When K4Au4SnGe (C2, #5) is calculated with PET-MAD-S 1.6 (machine-learned potential) (remark: without LO-TO splitting), the ω_max(Γ) is 167 cm⁻¹.
We ran r²SCAN on Pt2Cu3Au3 (P2/m, #10) (P2/m ordering, 53% unlike pairs) and found that its density is 16.26 g/cc, its mean distance to the closest neighbouring atom is 2.668 Å, its lattice parameter a is 4.686 Å, its b-axis length is 2.784 Å, its c-axis lattice parameter is 9.245 Å and its cell angle beta (conventional cell) is 97.09 deg.
We ran EAM (force field) on Co8Ag (I4/mmm, #139) and found that its cell volume per atom is 12.0 Å3/atom.
In experiments on Ti2Ni (Fd-3m), the formation enthalpy is -20 kcal/mol (298 K). When Ti2Ni (I4/mcm) is calculated with GGA-PBEsol, the ΔHf is -0.29 eV/atom.
When zinc-blende BeS (F-43m, #216) ((001) plane strained biaxially by -2%) is calculated with GGA-PBEsol, the directionally averaged hole effective mass (harmonic mean) is 0.450 m_0, the elastic strain energy is 6.750 meV atom⁻¹ and the mean in-plane stress σ∥ (positive = tensile) is -3.710 GPa.
We ran PBEsol+U on VGaF3 (Pm-3m, #221) (+2% biaxial strain in (001), no Poisson relaxation) and found that its maximum site-projected spin moment is 2.749 μB.
We ran PET-OMat-S (machine-learned potential) on SrAu2ZnSn (C2) and found that its S-wave velocity of the polycrystalline material is 1.112 km s⁻¹ and its ΘD (elastic) is 129.9 K.
When Sr2VPtO6 (Fm-3m, #225) is calculated with r²SCAN, the density is 7.073 g/cc, the mean distance to the closest neighbouring atom is 2.079 Å, the lattice parameter a is 7.861 Å and the mean distance between the vanadium site and the 6 closest atoms is 1.884 Å.
When Y2ZrC3 (P-3m1, #164) (cell parameters taken from Y2ZrN3) is calculated with optB86b-vdW, the DOS within ~0.2 eV of EF is 0.573 states/eV per atom.
We ran GGA-PBEsol on KScC2O6 (R-3, #148) (cell parameters taken from KTlC2O6) (remark: doubtful: two programs disagree under PBEsol) and found that its directionally averaged hole effective mass (harmonic mean) is 3.215 m_0.
We ran GGA-PBEsol on Ti3Pt2NiGe3 (P3m1, #156) and found that its computed energy band gap is 0.82 eV.
We ran r²SCAN on Hf2SSeTe2 (Pmm2) (at 1.5 GPa) and found that its lattice parameter a is 3.788 Å, its b-axis length is 12.13 Å, its c-axis lattice parameter is 7.327 Å, its density is 7.133 g/cc, its mean distance to the closest neighbouring atom is 2.613 Å and its d_min(Se–first shell) is 2.512 Å.
When C6H6Cl2N2O (P-1, #2) is calculated with N12, the conduction-band effective mass is 4.32 m_0.
We ran GGA-PBEsol on AgInSe2 (P42/m) (remark: doubtful: it relaxed to a cell whose proportions differ from the given one's by over 8%) and found that its elastic modulus C44 is 0.08 GPa.
When CsICl6 (R-3, #148) ((0001) plane strained biaxially by -4.5%) is calculated with PET-MAD-S 1.6 (machine-learned potential), the elastic strain energy is 9.845 meV atom⁻¹ and the mean in-plane stress σ∥ (positive = tensile) is -1.286 GPa.
When BaCaRh4In2 (P2/m, #10) is calculated with GGA-PBEsol, the computed energy band gap is 0.00 eV.
When TiPd2Ag4 (C2/m, #12) (under 5 GPa pressure) is calculated with EAM (force field) (remark: doubtful: it relaxed to a cell whose proportions differ from the given one's by over 8%), the cell volume per atom is 15.9 Å3/atom.
When Sn2PtS6 (C2/m, #12) (under 6 GPa pressure) is calculated with r2SCAN+D3(BJ), the lattice parameter a is 14.50 Å, the b-axis length is 3.566 Å, the c-axis lattice parameter is 6.859 Å, the density is 5.924 g/cc, the mean distance to the closest neighbouring atom is 2.434 Å and the mean distance between the tin site and the 6 closest atoms is 2.526 Å.
We ran PBEsol+SOC on Sc2FeZn4Ge2 (I4/mmm, #139) (cell parameters taken from Sc2FeAl4Ge2) and found that its DOS within ~0.2 eV of EF is 0.570 states/eV per atom, its maximum site-projected spin moment is 2.200 μB and its largest absolute orbital contribution to an atom's magnetic moment is 0.078 μB.
When Ba2OPo (P4/nmm, #129) is calculated with HSE, the computed min. direct gap is 2.461 eV.
When NbRu2Li (Fm-3m, #225) (cell parameters taken from NbRu2Zn) is calculated with GGA-PBEsol, the bulk elastic modulus is 169 GPa.
When Ta2Co5NiAl4 (I4/mmm, #139) is calculated with HSE12s, the computed energy band gap is 0.00 eV.
When RbIn2GaI4 (P2/m, #10) is calculated with HSE, the computed min. direct gap is 2.128 eV.
We ran HSE on Co4Pt5Cd (P4/mmm, #123) (cell parameters taken from Co4Pt5Zn) and found that its total magnetic moment per atom is 1.00 μ_B/atom.